DFT results

Compound & Space group & System & Method & Result \\
\hline
ZrCuSi$_{2}$ & P4/nmm, #129 & -3% biaxial (001) strain at constant perpendicular cell length & PBE & ⟨d$_{NN}$⟩ 2.500 Å; minimum distance from Zr to its nearest neighbors 2.684 Å; maximum first-shell bond length around zirconium 3.017 Å \\
Al$_{2}$AsSb & R3m, #160 & +2.4% biaxial (10$\bar{1}$0) strain at constant perpendicular cell length & PBEsol & ⟨d$_{NN}$⟩ 2.553 Å; minimum distance from Sb to its nearest neighbors 2.640 Å; maximum first-shell bond length around antimony 2.718 Å \\
fluorite-type lutetium dihydride & - & +1% biaxial (111) strain at constant perpendicular cell length & PBEsol & ⟨d$_{NN}$⟩ 2.157 Å; minimum distance from Lu to its nearest neighbors 2.157 Å; maximum first-shell bond length around lutetium 2.165 Å \\
Li$_{2}$NbTaSe$_{6}$ & R$\bar{3}$, #148 & lattice fixed to that of Li$_{2}$NbBiSe$_{6}$ & PBEsol & ⟨d$_{NN}$⟩ 2.607 Å; mean Ta-site bond distance (CN = 8) 2.788 Å \\
CdZn7O8 & Amm2 & on the lattice of MgZn7O8 & PBEsol & ⟨d$_{NN}$⟩ 1.956 Å; mean Cd-site bond distance (CN = 4) 2.144 Å \\
vanadium(IV) carbide & Fm$\bar{3}$m, #225 & lattice fixed to that of NbC & PBEsol & ⟨d$_{NN}$⟩ 2.224 Å; mean V-site bond distance (CN = 6) 2.224 Å \\
β-quartz silicon(IV) oxide & - & +4.5% biaxial (0001) strain at constant perpendicular cell length & PBE & ⟨d$_{NN}$⟩ 1.659 Å; minimum distance from O to its nearest neighbors 1.659 Å; maximum first-shell bond length around oxygen 1.659 Å \\
YSc2AlN4 & Cm & +2% biaxial strain in the (001) plane, other dimensions held & PBEsol & ⟨d$_{NN}$⟩ 2.186 Å; minimum distance from Sc to its nearest neighbors 2.170 Å; maximum first-shell bond length around scandium 2.431 Å \\
MnZnS$_{2}$ & P$\bar{3}$m1, #164 & lattice fixed to that of MnZnSe$_{2}$ & PBEsol & ⟨d$_{NN}$⟩ 2.645 Å; mean S-site bond distance (CN = 6) 2.653 Å \\
TiMoN$_{2}$ & P$\bar{6}$m2, #187 & +1.6% biaxial (0001) strain at constant perpendicular cell length & PBE & ⟨d$_{NN}$⟩ 2.174 Å; minimum distance from Mo to its nearest neighbors 2.163 Å; maximum first-shell bond length around molybdenum 2.163 Å \\
Ta$_{3}$Sb$_{2}$ & R$\bar{3}$m, #166 & lattice fixed to that of V$_{3}$Sb$_{2}$ & r2SCAN & ⟨d$_{NN}$⟩ 2.735 Å; mean Ta-site bond distance (CN = 11) 2.784 Å \\
Ge3Si3N8 & C2 & on the lattice of Zr3Si3N8 & r2SCAN & ⟨d$_{NN}$⟩ 1.827 Å; mean Ge-site bond distance (CN = 4) 1.937 Å \\